MoCr₃Ga₂C₂ [P3m1, no. 156] by DFT-r2SCAN → ρλ product along the least favorable axis 142 ×10⁻¹⁶ Ω m², spin polarisation of the current 0.0 %
YRhAs [P2₁/m, no. 11] by DFT-r2SCAN → ρλ product along the least favorable axis 61.0 ×10⁻¹⁶ Ω m²
AlGe [Cmc21] by DFT-r2SCAN → ρλ product along the least favorable axis 179 ×10⁻¹⁶ Ω m²
NbMn3 [R-3m] by DFT-r2SCAN → ρλ product along the least favorable axis 43.7 ×10⁻¹⁶ Ω m²
Sc₄Al₃Si [Pmm2, no. 25] by DFT-r2SCAN → ρλ product along the least favorable axis 26.2 ×10⁻¹⁶ Ω m²
ScHf₅ [P6̄2m, no. 189] by DFT-r2SCAN → ρλ product along the least favorable axis 19.5 ×10⁻¹⁶ Ω m²
La₈Pd₅Au [I4̄, no. 82] by DFT-r2SCAN → ρλ product along the least favorable axis 36.7 ×10⁻¹⁶ Ω m²
LaIrSi₂ [R3̄m, no. 166] by DFT-r2SCAN → ρλ product along the least favorable axis 30.2 ×10⁻¹⁶ Ω m²
La₈InGa₂ [C2/m, no. 12] by DFT-r2SCAN → ρλ product along the least favorable axis 42.8 ×10⁻¹⁶ Ω m²
SrCaLa₂Co [P4/mmm, no. 123] by DFT-r2SCAN → ρλ product along the least favorable axis 33.1 ×10⁻¹⁶ Ω m²
Sc₂Au₃In [P3̄m1, no. 164] by DFT-r2SCAN → ρλ product along the least favorable axis 22.4 ×10⁻¹⁶ Ω m²
SrZnGa₃ [I4mm, no. 107] by DFT-r2SCAN → ρλ product along the least favorable axis 22.5 ×10⁻¹⁶ Ω m²
Ti₃Nb₃B₄ [Amm2, no. 38] by DFT-r2SCAN → ρλ product along the least favorable axis 13.1 ×10⁻¹⁶ Ω m², spin polarisation of the current 9 %
Pt₂AsTe [P6̄m2, no. 187] by DFT-r2SCAN → ρλ product along the least favorable axis 10.4 ×10⁻¹⁶ Ω m²
RhIrBi₆ [C2/m, no. 12] by r²SCAN+rVV10 → ρλ product along the least favorable axis 243 ×10⁻¹⁶ Ω m²
CrCo₂ZnC [P4/mmm, no. 123] by DFT-r2SCAN → ρλ product along the least favorable axis 24.5 ×10⁻¹⁶ Ω m², spin polarisation of the current -26 %